{"formula": "Ca3GeTe4", "sg": "Pmn2_1", "xc": "r2SCAN+rVV10", "shear modulus μ [GPa]": 24.1, "tensile modulus [GPa]": 59.8, "Poisson's ratio (μ)": 0.24, "crystallographic density Dx [g/cm³]": 4.66, "bulk modulus [GPa]": 38.6, "universal anisotropy index A^U": 1.1}
{"formula": "Nb6FeCo", "sg": "Pm-3", "xc": "r²SCAN", "shear modulus μ [GPa]": 77.7, "tensile modulus [GPa]": 204, "Poisson's ratio (μ)": 0.31, "crystallographic density Dx [g/cm³]": 8.48, "bulk modulus [GPa]": 180, "universal anisotropy index A^U": 0.76}